Computed values

When MnAuZn6 [P4/mmm] is calculated with DFT (r2SCAN), the sizes of spin moments (with spin-orbit coupling, Mn) is 3.58 μB and the net spin moment (with spin-orbit coupling) is 3.50 μB per formula unit.
When PdPt12Sn3 [P4/mmm] is calculated with DFT (r2SCAN), the reflectance (450 nm) is 59 %, the reflectance (550 nm) is 60 %, the reflectance (633 nm) is 60 % and the reflectance (650 nm) is 60 %.
When ScRh2Zn [P4/mmm] is calculated with DFT (r2SCAN), the unscreened plasma energy of free electrons is 5.04 eV, the least unscreened plasma energy over polarisations is 4.47 eV, the lowest plasmon is 12.92 eV, the sunlight absorbed by an opaque piece is 45 %, the daylight through a 10 nm film is 25 % and the width of hyperbolic range is 0.00 eV.
We ran r²SCAN+rVV10 on KAlBr4 [Pnna] and found that its calculated least direct gap is 4.81 eV.
When FeNiP [P-62m] is calculated with DFT (r2SCAN), the field gradient Vzz (Fe) is -4.99 ×10²¹ V/m², the field gradient's asymmetry (Fe) is 0.50, the field gradient Vzz (Ni) is -0.83 ×10²¹ V/m², the field gradient's asymmetry (Ni) is 0.23, the quadrupole coupling size (Ni) is 3.26 MHz and the highest NQR line (Ni) is 1.65 MHz.
We ran r²SCAN+rVV10 on Rb2LiBaCl5 [Cmc2_1] and found that its nearest neighbours (Li–Cl) is 2.39 Å, its nearest neighbours (Ba–Cl) is 3.06 Å and its nearest neighbours (Rb–Cl) is 3.21 Å.
We ran r²SCAN+rVV10 on CsPaCl5 [C2/c] and found that its energy above hull is 69 meV/atom, its cohesive energy is 4.34 eV/atom, its density is 3.95 g/cm³ and its formation energy with spin-orbit coupling is -2.313 eV/atom.
We ran r²SCAN+rVV10 on IrTe2S6 [C2/m] and found that its shear modulus is 14.8 GPa, its Young's modulus is 38.8 GPa, its Poisson ratio is 0.31, its density is 5.18 g/cm³, its hydrostatic bulk modulus is 27.4 GPa and its universal anisotropy index is 3.3.